DFT-r2SCAN gives the barium magnesium platinum silicide BaMgPt₂Si₂ (space group P3̄m1, #164) an average Bader volume per Ba atom of 27.2 Å^3, an average Bader volume per Mg atom of 5.2 Å^3, an average Bader volume per Pt atom of 27.9 Å^3 and an average Bader volume per Si atom of 17.3 Å^3.
DFT-r2SCAN predicts that intermetallic Sc₂Pd₂GaAl₃ (space group Cm, #8) has a single-crystal elastic constant C11 of 192 GPa, a single-crystal elastic constant C12 of 73.4 GPa, a single-crystal elastic constant C13 of 73.5 GPa, a single-crystal elastic constant C22 of 197 GPa, a single-crystal elastic constant C23 of 99.3 GPa and a single-crystal elastic constant C33 of 154 GPa.
DFT-r2SCAN gives LaRh₆Ge₃As (space group P6̄m2, #187) a reflectance at 450 nm of 52 %, a reflectance at 550 nm of 50 %, a reflectance at 633 nm of 54 % and a reflectance at 650 nm of 54 %.
DFT-r2SCAN gives intermetallic CeSn₃ (space group Pm3̄m, #221) an imaginary dielectric function ε2 (interband only) at 3 eV of 14 and an imaginary dielectric function ε2 (interband only) at 5 eV of 6.3.
GW (G₀W₀@r²SCAN) gives inverse spinel nickel manganite (space group Imma, #74) a calculated energy gap of 1.07 eV.
DFT-r2SCAN gives the cesium magnesium mercury fluoride Cs₃Mg₂HgF₉ (space group P3̄m1, #164) a volume of 15.9 Å^3/atom.
r²SCAN+rVV10 shifted to the HSE06 gap gives LiPaICl₄ (space group C2/m, #12) a static refractive index n(0) of 1.83, an optical permittivity ε_opt of 3.36, an index of refraction at 589 nm of 1.87, a long-wavelength birefringence of 0.121, a Δn at 589 nm of 0.135 and a Vd of 26.
r²SCAN+rVV10 predicts that Sr₆Sb₃O₂ (space group I4/mmm, #139) has a 400–700 nm absorption cross section per volume of a sphere in water in the small-particle limit of 3.7 μm²/μm³ and a 700–1350 nm absorption cross section per volume of a sphere in water in the small-particle limit of 10 μm²/μm³.